Calculated properties

crystal, space group, case, functional, remark, total spin population on the C atoms [electrons], total spin population on the Co atoms [electrons], total spin population on the Si atoms [electrons]
4H-SiC, P63mc, "Co on Si's site, 4H polytype, charge -1, spin 2, on the hexagonal site of Si, about Cs symmetry", DD-PBE0 on HSE06 geometries, the ground state is unsure, 1.02, 2.71, 0.27